Computed values

With r2SCAN, we obtain for tetragonal ZrVSn (No. 129) a heat of formation of -0.39 eV per atom.
With r2SCAN+rVV10, we obtain for monoclinic C₇H₆N₂S₃ (No. 14) a heat of formation of -0.01 eV per atom.